gas-phase reaction Zr(N(CH3)2)4 + cyclo[NHSiH2NHSiH2] → Zr(NHSiH2NHSiH2N(CH3)2)(N(CH3)2)3, second reactant: a molecular model of a silazane ring of two Si; surface modeled: silicon nitride by r²SCAN-D4//ωB97X-D3(BJ) (remark: not checked against measurements; a structure keeps a stray imaginary mode) => singlet TS enthalpy at 298 K with respect to the isolated reactants (step 2 of 2) -68.0 kJ/mol
diamond cubic Si (Fd-3m), Al on Si's site next to interstitial H, in its lowest form at each charge by DD-r²SCAN => lowest eigenvalue of the elastic dipole tensor in charge state 0 (positive for lattice expansion) 6.4 eV, intermediate principal elastic dipole component, charge 0 (sign convention: positive = expansive) 7.5 eV, P1 in the 0 charge state (elastic dipole principal values ordered P1 ≥ P2 ≥ P3, positive for dilatation of the crystal) 8.5 eV
vapor-phase elimination of atomic Cl from TaFCl₄ to give TaFCl₃ by PBE0-D3(BJ)//ωB97X-D3(BJ) (remark: not checked against measurements) => bond dissociation energy (BDE) at 0 K 3.83 eV
gas-phase dissociation NMe2 → MeN=CH2 + H, parent molecule: dimethylaminyl radical by B2GP-PLYP-D3(BJ)//ωB97X-D3(BJ) (remark: not checked against measurements) => bond dissociation energy (BDE) at 0 K 1.40 eV
a-HfO₂ with an areal fluorine density of 6.7×10¹⁴ cm⁻², reaction Hf(HCOO)* + 3 F* → Hf vacancy + HfF3(HCOO)(g) at a top Hf atom (originally bonded to 5 F and 1 O), 1.19 nm² supercell by HSE06-D3(BJ)//r²SCAN+rVV10 (remark: not checked against measurements; one patch of a glass that a learned potential made; the surface is metastable, as it has a lower form) => desorption energy of the etching product 4.40 eV
polar orthorhombic Hf₀.₅Zr₀.₅O₂ (space group 29) with cation-site Dy at 6.25% and compensating O vacancies on 1.56% of the O sublattice, unstressed, disorder represented by a single Hf₁₅Zr₁₅Dy₂O₆₃ quasirandom cell by r²SCAN+rVV10 => average Born effective charge of Dy 3.98 e, average Born effective charge of Hf 5.22 e, average Born effective charge of Zr 5.29 e, average Born effective charge of O -2.63 e
4H-SiC(0001̄) with bilayer-height steps and H termination away from the reaction site, reaction SiHCl(g) → SiHCl* (addition to dangling bonds; the Si atom bridges the two sites) at an atom of a step's edge and the lower terrace's nearest (bare Si and bare C), 2.62 nm² supercell by HSE06-D3(BJ)//r²SCAN+rVV10 (remark: not checked against measurements) => energy of reaction, from isolated reactants to product -5.35 eV
a-InGaZnO₄ at a low density of 5.24 g/cm³, O atom (bonded to 1 In, 1 Ga and 1 Zn; 3.12 Å from the defect) at an O vacancy holding one H (charge +1; as H on metal; the missing O was bonded to 2 Ga and 1 Zn; nearest metals Ga at 1.8 Å, Ga at 1.9 Å, Zn at 2.6 Å, Zn at 3.0 Å and Zn at 3.2 Å) by r²SCAN (remark: not checked against measurements; a learned potential made the glass; without the cell's charged background, about 0.2 eV higher per unit of positive charge; with the core hole its sign may differ) => ΔEB(O 1s, initial state) with respect to the pristine-film O average -0.32 eV, initial-state O 1s core-level shift (CLS) from the same atom's binding energy in the pristine structure 0.04 eV
structural model 3 of SiO₂ on (001)-oriented Si, Si atom (bonded to 4 Si at 2.35 to 2.48 Å; 2.2 Å from the defect's centre; 7.6 Å into the Si from the interface) at a Si vacancy (charge -1; spin moment 1 μB; 8.8 Å into the Si from the interface) in a stack by r²SCAN ΔSCF on HSE06 geometries (remark: atoms' shifts narrowly missed their lab check; one small model of the interface; the mean of any spin-split line; atoms move off their sites; the frozen core made Si's shifts 12% too large in test molecules) => ΔBE (Si 2p, same atom, with defect minus without) -0.47 eV
an adlayer of CH3C on Si-terminated tetragonal MoSi2(112), 1.24 nm² cell by rev-vdW-DF2 (remark: the surface itself rearranges) => work function Φ at 4.8 nm⁻² 3.86 eV, adsorbate Bader charge, averaged over the adlayer, at 4.8 adsorbates/nm² -1.69 e, work function Φ at 5.6 nm⁻² 3.90 eV, adsorbate Bader charge, averaged over the adlayer, at 5.6 adsorbates/nm² -1.70 e, work function Φ at 6.5 nm⁻² 3.93 eV, adsorbate Bader charge, averaged over the adlayer, at 6.5 adsorbates/nm² -1.72 e
β-Si₃N₄(0001) with 6.0 NH₂ per nm² and 6.0 NH per nm², after exchanging 4.0 NH₂ per nm² for Br, reaction NH2(surface) + 1/2 Br2(g) → Br(surface) + 1/2 N2(g) + H2(g), 1.50 nm² supercell by rev-vdW-DF2//r²SCAN+rVV10 (remark: not checked against measurements) => mean energy of reaction for building up this coverage from zero 0.06 eV
amorphous SiO₂ surface with an OH density of 4.1 nm⁻², tetraisopropoxohafnium adsorbed on a full inhibitor layer of (dimethylamino)trimethylsilane (bound by SiMe3(NMe2) + H* → SiC3H9* + C2H7N; 2.8 per nm²), less one molecule per cell,, surface cell area 1.45 nm² by transition-state theory on rev-vdW-DF2//r²SCAN+rVV10 (remark: not checked against measurements; crowded by its periodic images; one patch of a glass that a learned potential made; the slab has a lower form; with estimated vibrations) => log10 of the rate constant for non-dissociative desorption in s⁻¹ at 150 °C 11.6
the reactant complex of the gas-phase protolysis SiF4 + N2H4 → SiF3NHNH2 + HF, singlet by ωB97X-D3(BJ) => r_H–F (bond formed during the reaction) 2.42 angstrom, Mayer bond index of the H-F bond that the reaction creates 0.00
gaseous Ni(C2Me2)(CO)2, name: (2-butyne)dicarbonylnickel by PBE0-D3(BJ)//ωB97X-D3(BJ) (remark: not checked against measurements; the double hybrid and the other functionals disagree) => vertical ionization potential 7.74 eV, first adiabatic ionization energy 7.22 eV
Rh/Rh(111), single adatom at an A-type step with alternating Rh and Al edge atoms by transition-state theory on PBEsol (remark: the same calculation in r2SCAN+rVV10 missed its lab check on barriers; the added element's arrangement is assumed) => jump rate per path parallel to the step at its foot, 25 °C 0.020 s⁻¹, jump rate per path parallel to the step at its foot, 100 °C 16 s⁻¹, jump rate per path parallel to the step at its foot, 250 °C 31000 s⁻¹, jump rate per path parallel to the step at its foot, 400 °C 2.1e+06 s⁻¹
a free-standing (101) film of 3 cation layers cut from tetragonal (P42/nmc) Hf0.5Zr0.5O2, indexed on a 3.6 × 3.6 × 5.2 Å cell, Hf and Zr in alternate planes, with 4 H2O taken up on each face per 45 Å² cell by r²SCAN+rVV10 (remark: not checked against measurements; it may have no barrier to the lower form; sensitive to the arrangement of H; only metastable; the k-mesh can miss a band edge) => electron affinity from the bulk band edge for the surface with the higher vacuum level 1.04 eV, electron affinity measured from the bulk EC to the lower of the two surface vacuum levels 1.01 eV